Relaxed structures from a DFT study of the gas-phase reaction Hf(CH3O)3Cp + Si(OH)3(Si(OH)3) → Hf(Si(OH)3)(CH3O)2Cp + Si(OH)3(OCH3); second reactant: a molecular model of an oxygen vacancy, surface modeled: silica

They can include metastable forms and fragments. Learned potentials proposed many of the starting structures.

A free molecule (7 C, 14 H, 1 Hf, 5 O and 1 Si atoms, singlet), relaxed in ωB97X-D3(BJ):
28
pbc="F F F"
Hf 0.404 0.137 -0.215
C 3.19 0.233 1.547
H 3.03 0.466 2.613
H 3.582 -0.798 1.474
H 3.957 0.924 1.154
O 1.997 0.366 0.836
C -0.295 2.558 -2.313
H 0.522 3.241 -2.604
H -1.161 3.167 -2.002
H -0.592 1.973 -3.203
O 0.11 1.719 -1.274
C 0.565 -2.362 -0.219
H 1.11 -2.833 0.599
C -0.821 -2.065 -0.23
H -1.533 -2.301 0.56
C -1.123 -1.43 -1.467
H -2.103 -1.05 -1.756
C 0.073 -1.327 -2.212
H 0.181 -0.871 -3.197
C 1.126 -1.892 -1.435
H 2.173 -1.963 -1.729
O -2.986 0.335 0.801
H -3.786 0.346 1.339
Si -1.545 0.395 1.642
O -1.541 1.751 2.626
H -1.412 2.589 2.173
O -1.579 -0.815 2.791
H -1.542 -0.492 3.698

The reactants' complex (8 C, 20 H, 1 Hf, 9 O and 2 Si atoms, singlet), relaxed in ωB97X-D3(BJ):
40
pbc="F F F"
Hf 0.226 -0.419 -0.398
C 0.701 2.703 0.493
H 0.372 3.463 1.215
H 1.79 2.75 0.351
H 0.2 2.861 -0.471
O 0.352 1.405 0.966
C 3.106 0.189 -1.726
H 3.915 -0.377 -1.227
H 2.888 -0.313 -2.69
H 3.498 1.196 -1.957
O 1.979 0.274 -0.917
C -0.662 1.286 -2.839
H -0.993 0.52 -3.569
H 0.407 1.498 -3.039
H -1.232 2.209 -3.048
O -0.87 0.867 -1.521
C 1.285 -2.49 -1.444
H 2.369 -2.51 -1.543
C 0.548 -2.957 -0.335
H 0.969 -3.406 0.564
C -0.828 -2.718 -0.59
H -1.654 -2.936 0.087
C -0.937 -2.11 -1.862
H -1.86 -1.771 -2.331
C 0.37 -1.957 -2.388
H 0.629 -1.502 -3.344
O 1.065 0.72 3.662
H 1.61 -0.042 3.444
Si -0.126 0.982 2.546
O -0.66 2.465 3.146
H -0.055 2.904 3.754
O 0.42 -0.83 1.703
H 0.021 -1.608 2.106
Si -2.163 0.032 2.114
O -3.509 0.933 2.399
H -3.325 1.761 2.858
O -2.319 -1.481 2.749
H -3.204 -1.856 2.796
O -2.064 -0.229 0.455
H -2.259 0.493 -0.168

An intermediate (8 C, 20 H, 1 Hf, 9 O and 2 Si atoms, singlet), relaxed in ωB97X-D3(BJ):
40
pbc="F F F"
Hf -0.576 -0.247 -0.164
C -1.987 -2.142 2.043
H -1.517 -2.128 3.044
H -2.273 -3.184 1.812
H -2.914 -1.541 2.104
O -1.105 -1.65 1.086
C 1.888 1.498 -1.728
H 2.628 0.71 -1.528
H 1.366 1.277 -2.668
H 2.389 2.474 -1.803
O 0.917 1.527 -0.682
C -0.032 -1.494 -3.095
H -0.433 -0.631 -3.663
H -0.726 -2.343 -3.243
H 0.935 -1.772 -3.552
O 0.13 -1.2 -1.744
C -1.898 1.225 -1.735
H -1.364 1.659 -2.58
C -2.57 -0.024 -1.721
H -2.649 -0.721 -2.554
C -3.107 -0.218 -0.428
H -3.655 -1.098 -0.094
C -2.762 0.903 0.365
H -2.997 1.044 1.42
C -2.021 1.799 -0.446
H -1.602 2.753 -0.127
O 3.444 -0.476 2.248
H 4.133 -1.067 1.918
Si 1.854 -1.106 2.272
O 1.478 -0.891 0.519
H 1.782 -1.586 -0.08
O 2.222 -2.748 2.27
H 1.474 -3.328 2.445
Si 1.202 2.099 0.852
O 0.771 3.667 0.833
H 1.207 4.243 1.469
O 0.072 1.154 1.61
H 0.478 0.481 2.293
O 2.712 1.972 1.369
H 3.102 1.11 1.663
